DFT (PBEsol) gives the band of the O-H stretch of OH bonded to Hf and Zr (one mode per cell) at the reacting site after the step Hf-O-H* + ZrCl4 → Hf-O-ZrCl3* + HCl (earlier: HfCl4 binds at O-H and loses Cl as HCl, then H2O replaces the grafted group's Cl with OH, releasing HCl (three times)) on α-cristobalite SiO2(101) surface with 4.9 single silanol groups per nm² (slab model with a cell area of 1.6 nm²) (remark: such values missed their lab check in r2SCAN+rVV10; the product may have lower forms) an ω_harm of 3685 1/cm. rev-vdW-DF2 predicts that the band of the antisymmetric deformation of GeH3 bonded to Ge (2 modes per cell) at the reacting site before the step GeH3* → GeH* + H2(g) (at the two atoms of one dimer (Ge-GeH3 and Ge-H)) on otherwise H-covered Si(001)-2×1 (2.4 nm² cell) has a harmonic band position averaged over modes with intensities as weights of 846 1/cm. r2SCAN+rVV10 gives the band of the umbrella of GeH3 bonded to Ge (one mode per cell) at the reacting site before the step GeH3* → GeH* + H2(g) (at the two atoms of one dimer (Ge-GeH3 and Ge-H)) on Ge(001)-(2×1):H surface (termination intact outside the sites involved) (slab model with a cell area of 2.6 nm²) an ω_harm of 766 1/cm and a harmonic band position after H → D exchange of 550 1/cm. rev-vdW-DF2 predicts that the band of the N-H stretch of hydrogen-bonded NH bonded to two Si (mixed with the O-H stretch of hydrogen-bonded OH bonded to Si; the higher in wavenumber of 2 such; one mode per cell) on amorphous Si2N2O with 1.7 NH2/nm², 3.4 OH/nm² and 3.4 NH/nm² (slab model with a cell area of 1.2 nm²) (remark: such values missed their lab check in r2SCAN+rVV10; one small patch, and a learned potential made the glass) has an ω_harm of 3475 1/cm. r2SCAN+rVV10 gives the band of the symmetric C-H stretch of CH2 bonded to C and Zn (one mode per cell) at the reacting site after the step O-H* + ZnEt2 → O-ZnEt* + C2H6 on hydroxylated (-111) surface of monoclinic HfO2 with 2.3 terminal OH/nm² and 2.3 bridging OH/nm² (slab model with a cell area of 1.3 nm²) (remark: such values missed their lab check in r2SCAN+rVV10; the product may have lower forms) an ω_harm of 3010 1/cm, a 0→1 transition wavenumber (Morse oscillator estimate) of 2877 1/cm and a harmonic band position after H → D exchange of 2189 1/cm. DFT (PBEsol) predicts that the band of the Si-O stretch of O bonded to two Al and Si (one mode per cell) at the reacting site after the step O-H* + SiCl4 → O-SiCl3* + HCl on α-Al2O3(0001) (hydroxylated, bridging OH: 15.3 nm⁻²) (slab model with a cell area of 1.4 nm²) (remark: such values missed their lab check in r2SCAN+rVV10; the product may have lower forms) has an ω_harm of 1004 1/cm. r2SCAN+rVV10 gives a loss peak (mostly the N-H stretch of hydrogen-bonded NH2 bonded to two Si) in the infrared difference spectrum (after less before, reacting groups only, field normal to the surface, 20 cm-1 line width) of the step N-MoF5* + N2H4 → N-MoF4(NHNH2)* + HF (earlier: MoF6 binds at N-H and loses F as HF; one surface proton had also moved) on β-Si3N4(0001) surface terminated with 6.0 NH2 and 6.0 NH per nm² (slab model with a cell area of 1.5 nm²) (remark: such values missed their lab check in r2SCAN+rVV10; the product may have lower forms) an ω_harm of 3002 1/cm.